Compound; Symmetry; Case; Functional; Remark; Surface energy [J/m²]
β-NaGaO2(110) slab; -; -; r²SCAN+rVV10; may be polar; 1.39
EuB2O4(210) slab; #56; -; DFT-r2SCAN; -; 0.63
Cs2NdCl5; Pnma; (101) surface; r²SCAN+rVV10; perhaps lowered by a distortion; 0.18
ZrAs2O7(101) slab; #2; -; DFT-r2SCAN; -; 0.56
CoPt2Zn(111) slab; #123; -; DFT-r2SCAN; -; 1.55
AcSn3(0001) slab; #194; -; DFT-r2SCAN; -; 0.47
YHf2VO8(105) slab; #121; -; DFT-r2SCAN; -; 1.46
CuInI2(103) slab; #122; -; r²SCAN+rVV10; -; 0.20
LiScHf4Zr15O39; P1; (2-11) surface; DFT-r2SCAN; may be polar; 1.49
Sc2Ge2O7; Fd-3m; (110) surface; DFT-r2SCAN; may be polar; 1.71
SrMgSi2O6(110) slab; #15; -; DFT-r2SCAN; -; 0.96
W3Te2Se4(001) slab; #8; -; r²SCAN+rVV10; -; 0.18